According to transition-state theory on r2SCAN-D4//PBE0-D3(BJ), the gas-phase reaction GeH3(NHMe) → GeH4 + HN=CH2 (remark: not checked against measurements) has a log10 of the high-pressure rate constant in s⁻¹ (200 °C) of -23.4, a log10 of the high-pressure rate constant in s⁻¹ (300 °C) of -17.1 and a log10 of the high-pressure rate constant in s⁻¹ (400 °C) of -12.6.
According to r2SCAN ΔSCF on r2SCAN+rVV10 geometries, a surface Ti atom (bonded to 5 N, and to Cl of the adsorbate; 0.1 Å below the adsorbate-free surface's top heavy atom; one of 2 alike) beside the adsorbed product of the step HfCl3* → HfCl2* + Cl* (earlier: HfCl4 dissociates at its bond to Cl) on clean TiN(100) (coverage 0.86 per nm²) (remark: its lab check passed, but had no case like this; its calibration, in a metal, may not carry over; the product may have lower forms) has a core-level Ti 2p3/2 binding energy (from the Fermi level, calibrated to one measured line) of 454.79 eV.
At the HSE06+rVV10 on r2SCAN+rVV10 geometries level, single Cd atom on free-standing ML 1H-WS2 with one empty S column (remark: the same calculation in r2SCAN+rVV10 missed its lab check) shows a binding energy (at its deepest site, against the free atom, positive if bound) of 0.32 eV, an energy relative to the free atom (at the transition state for passing through) of 4.33 eV, an energy relative to an adatom on the pristine sheet (at its deepest site) of -0.10 eV and an energy relative to an adatom on the pristine sheet (at the transition state for passing through) of 4.55 eV.
At the r²SCAN level, an O atom (neighbours Ga at 1.86 Å (which has 4 O), In at 2.15 Å (6 O), In at 2.20 Å (6 O), In at 2.32 Å (7 O)) in amorphous InGaZnO_x (In/Ga/Zn molar ratio 10/1/1) (defect-free, quenched sample 1) (remark: not checked against measurements; a learned potential made the glass) shows an initial-state O 1s binding-energy shift (relative to its element's mean in the defect-free film) of -0.31 eV.
According to ωB97X-D3(BJ), the ligand-exchange pathway from SiHCl3 + AlH(CH3)2 to SiH2Cl2 + Al(CH3)2Cl in the gas phase has a Si-H distance (new bond in the first product) of 1.47 Å, a Si-H Mayer bond order (new bond in the first product) of 0.94, a Hirshfeld charge on the Si in the first product of 0.35 e, a Al-Cl distance (new bond in the second product) of 2.11 Å, a Al-Cl Mayer bond order (new bond in the second product) of 1.14 and a Hirshfeld charge on the Al in the second product of 0.58 e.
At the harmonic transition-state theory on r2SCAN+rVV10//rev-vdW-DF2 level, ligand dissociation Sc(CH3NC(CH3)NCH2)* → Sc* + CH3NC(CH3)NCH2* on the mixed Al/Sc-terminated (111) face of Al3Sc (remark: the same calculation in rev-vdW-DF2 missed its lab check on barriers; no saddle was found on the path) shows a log10 of the forward rate constant in s⁻¹ (200 °C) of -0.5, a log10 of the forward rate constant in s⁻¹ (300 °C) of 1.8, a log10 of the forward rate constant in s⁻¹ (400 °C) of 3.5 and a log10 of the backward rate constant in s⁻¹ (300 °C, per site at unit coverages) of 10.0.
According to LAK on r2SCAN geometries, a Zn atom (bonded to 4 O; 3.17 Å from the defect) at an O vacancy holding one H (charge -1; as H on metal; the missing O was bonded to 1 In, 1 Ga and 1 Zn; nearest metals In at 1.5 Å, Ga at 1.7 Å, Zn at 1.9 Å, Zn at 3.4 Å and Zn at 3.4 Å) in amorphous InGaZnO4 of low density (5.24 g/cm³) (remark: such values missed their lab check; a learned potential made the glass; metals trap two of the electrons, and in HSE06 such forms are almost never as stable as charge +1) has a quadrupole coupling C_Q of ⁶⁷Zn of -12.8 MHz.
At the HSE06 on r2SCAN+rVV10 geometries level, a freestanding (100)-oriented tetragonal ZrO2 (P42/nmc) thin film with a thickness of 8 cation layers (indexed on a 3.6 × 3.6 × 5.2 Å cell, bare) (remark: not checked against measurements; the film left that phase as it relaxed, and what it became depends on the search) shows an excess energy per surface area (mean of both faces, relative to the crystal) of 1.164 J/m², an energy relative to the bulk monoclinic (P21/c) phase of 435.0 meV per cation and a magnitude of the difference between its faces' vacuum levels of 0.00 eV.